Q: What does PBE give for a (10-10) slab of Fe2P-type GePt2 (P-62m) (17.6 Å thick) (remark: doubtful: it includes the strain energy of another functional's geometry)?
A: The surface energy is 1.32 J/m².

Experimentally, Cu (fcc, Fm-3m) has a mean surface energy of 1.7 J/m².
Q: What does MS2 give for a (0001) slab of dhcp Cu (14.5 Å thick) (remark: doubtful: it includes the strain energy of another functional's geometry)?
A: The surface energy is 1.69 J/m².

Task: estimate the PBEsol result for a (010) slab of CoPtAl2 intermetallic (Pmc2_1) (5.2 Å thick).
Answer: surface energy 1.85 J/m²

Task: estimate the MACE-MPA-0 (machine-learned potential) result for the (010) surface of Ni2SiGe (Pmc21) (11.3 Å film).
Answer: surface energy 1.86 J/m²

In the lab, the (110) surface of ZnSe (F-43m) shows a surface energy of 0.6 J/m² ((110) face, fracture energy, fracture experiments).
Task: estimate the PBE result for the (110) surface of zinc-blende ZnSe (F-43m) (18.3 Å film).
Answer: surface energy 0.31 J/m²

Q: What does PBEsol give for a (100) slab of rutile O2Sn (P4_2/mnm) (4.8 Å thick)?
A: The surface energy is 1.28 J/m².

Q: What does PBE give for a (010) slab of CoCuGeSi (Pmn2_1) (5.6 Å thick)?
A: The surface energy is 1.38 J/m².

Task: estimate the r²SCAN result for a (110) slab of L21 Co2MnSi (7.9 Å thick) (remark: doubtful: it includes the strain energy of another functional's geometry).
Answer: surface energy 2.52 J/m²

Q: What does PBE give for a (100) slab of potassium lithium zinc sulfide KLiZnS2 (I-4m2) (5.9 Å thick) (remark: doubtful: it includes the strain energy of another functional's geometry)?
A: The surface energy is 0.66 J/m².

Task: estimate the PBE result for the (100) surface of LiMnAsO4 (I-4) (7.5 Å film).
Answer: surface energy 0.51 J/m²

As measured, CHf (phase not stated) has a mean surface energy of 1.825 J/m² (1773 K, multiphase equilibrium).
Task: estimate the PBEsol result for a (110) slab of B1 CHf (8.1 Å thick) (remark: doubtful: it includes the strain energy of another functional's geometry).
Answer: surface energy 3.93 J/m²

Q: What does WC give for a (010) slab of Cd3SSe3Zn (Cm) (8.3 Å thick) (remark: doubtful: it includes the strain energy of another functional's geometry)?
A: The surface energy is 0.31 J/m².

Q: What does PBEsol give for a (010) slab of yttrium scandium oxide YScO3 (P2_1/m) (5.6 Å thick)?
A: The surface energy is 1.33 J/m².

Q: What does MACE-MPA-0 (machine-learned potential) give for the (010) surface of In3PAsSb (Imm2) (6.6 Å film)?
A: The surface energy is 0.45 J/m².

Q: What does PBEsol give for a (110) slab of BrCaCl (P2/m) (3.5 Å thick)?
A: The surface energy is 0.32 J/m².

Q: What does PBE give for the (110) surface of cubic BAs (F-43m) (20.4 Å film)?
A: The surface energy is 1.46 J/m².

Q: What does PBE give for a (100) slab of lead strontium niobium oxide PbSrNb2O6 (I-42m) (11.5 Å thick)?
A: The surface energy is 0.90 J/m².

Task: estimate the PBEsol result for the (11-20) surface of GaBN2 (R3m) (7.2 Å film).
Answer: surface energy 1.04 J/m²

Q: What does PBE give for a (110) slab of GeTe4Zr (Cmc2_1) (7.7 Å thick)?
A: The surface energy is 0.49 J/m².

Q: What does PBE give for a (100) slab of Ru3Co intermetallic (Imm2) (8.0 Å thick) (remark: doubtful: it includes the strain energy of another functional's geometry)?
A: The surface energy is 3.17 J/m².

Q: What does PET-OMat-S (machine-learned potential) give for a (10-10) slab of PdNiBi2 intermetallic (P-3m1) (7.4 Å thick)?
A: The surface energy is 0.65 J/m².

Experimentally, O2Ti (rutile, P42/mnm) has a mean surface energy of 2.2 J/m² (calorimetry).
Q: What does r²SCAN give for a (100) slab of rutile (O2Ti) (6.9 Å thick) (remark: doubtful: it includes the strain energy of another functional's geometry)?
A: The surface energy is 1.06 J/m².

Task: estimate the PBE+U result for a (100) slab of magnesium titanium oxide Mg2Ti3O8 (C2/m) (14.6 Å thick) (remark: doubtful: it includes the strain energy of another functional's geometry).
Answer: surface energy 0.87 J/m²

Q: What does r²SCAN give for a (010) slab of AlN2OTa (Cc) (6.1 Å thick) (remark: doubtful: it includes the strain energy of another functional's geometry)?
A: The surface energy is 1.71 J/m².

Task: estimate the PET-OMAD-S (machine-learned potential) result for a (11-20) slab of lead tin selenide Pb4SnSe5 (R-3m) (8.6 Å thick).
Answer: surface energy 0.32 J/m²

Task: estimate the PBE+D3 result for the (110) surface of CsSrCl3 (Cmcm) (12.4 Å film) (remark: doubtful: it includes the strain energy of another functional's geometry).
Answer: surface energy 0.40 J/m²

Q: What does revPBE+D3 give for a (10-10) slab of wurtzite SZn (P6_3mc) (16.2 Å thick)?
A: The surface energy is 0.77 J/m².

Task: estimate the PBEsol result for a (010) slab of hafnium zirconium titanium nitride Hf2ZrTiN4 (C2/m) (4.7 Å thick) (remark: doubtful: the cell isn't fully relaxed).
Answer: surface energy 3.04 J/m²

Task: estimate the LDA result for a (100) slab of monoclinic GaInO3 (12.7 Å thick) (remark: doubtful: it includes the strain energy of another functional's geometry).
Answer: surface energy 0.72 J/m²

Q: What does PBE give for the (11-20) surface of YAlN2 (R3m) (5.1 Å film)?
A: The surface energy is 1.03 J/m².

Q: What does PBE give for a (010) slab of Sr2PbO4-type Cd2O4Sn (10.0 Å thick)?
A: The surface energy is 0.94 J/m².

Experimentally, Ag (Fm-3m) has a mean surface energy of 1.14 J/m² (crystal-vapour).
Q: What does PBE give for the (0001) surface of 4H-Ag (P63/mmc) (16.3 Å film) (remark: doubtful: it includes the strain energy of another functional's geometry)?
A: The surface energy is 0.71 J/m².